Simulation summary

O at the coincidence interface of Cu(111) with Ti(0001), most stable site, one solute atom per 0.66 nm², matched at 4:3 surface cells, rotated by 30°, Ti strained by -0.6% and -0.6%; r2SCAN (remark: an idealized interface, with no sites tried inside the Ti); r<sub>min</sub>(O–Ti) measured from the solute: 1.88 Å; Voronoi volume of the O solute: 10.4 Å^3